DFT results

Formula & Symmetry & Case & Theory & Remark & Compression modulus [GPa] \\
\hline
C₁₆Co₂F₂₄Se₈ & P1̄ & - & rVV10 & - & 14 \\
TiGa3 & Pm-3m & - & r²SCAN & - & 105 \\
Nb₅CN₄ & R3̄m & - & SevenNet-0 (machine-learned potential) & - & 261 \\
CsAcSe₂ & P6₃/mmc & same cell size and shape as CsAcTe₂ & GGA-PBEsol & - & 12 \\
CaLa₂TiP₄ & P2/m & - & MACE-MPA-0 (machine-learned potential) & - & 73 \\
Au₅BiS₄ & P1̄ & - & PET-OMat-S (machine-learned potential) & - & 40 \\
CoPd2 & Immm & - & SevenNet-0 (machine-learned potential) & - & 183 \\
MgMnTeO₆ & P312 & - & PET-OMat-S (machine-learned potential) & not the ground state & 117 \\
Mn2B3 & P63/mmc & - & HSE & - & 322 \\
Ti₂RuGe₂ & P4/mbm & - & r²SCAN & - & 169 \\
La2Cu2Se5 & P42/m & - & MACE-MPA-0 (machine-learned potential) & - & 56 \\
Mo₂CrRuN₄ & P3̄m1 & - & HSE & doubtful: the cell is unstable against strain in DFT & 339 \\
La3Pd4Hg4 & Immm & - & r²SCAN & - & 85 \\
LaZrNi₂Ge₂ & P3̄m1 & - & MACE-MPA-0 (machine-learned potential) & - & 101 \\
uranyl chloride (UO₂Cl₂) & R3̄m & - & SevenNet-l3i5+D3(BJ) (machine-learned potential) & - & 38 \\
Sc₂AuTl & P4/mmm & - & HSE & - & 85 \\
CaIn₂Te₄ & I422 & - & PET-OMat-S (machine-learned potential) & - & 24 \\
Li2PtAl & F-43m & - & AM05 & - & 91 \\
CaIrCoSi2 & C2 & - & MACE-MPA-0 (machine-learned potential) & - & 116 \\
Ba₄SrPbN₂Bi₂ & Cmmm & - & SOGGA & - & 44 \\
CrNi₃S₄ & P4̄3m & - & PET-OMat-S (machine-learned potential) & - & 62 \\
B₄P₃Sb & Amm2 & - & r²SCAN & - & 147 \\
SrCaV₂O₇ & C2 & - & r²SCAN & - & 70 \\
Ba2Al2P2O & I4/mmm & - & MACE-MPA-0 (machine-learned potential) & - & 44 \\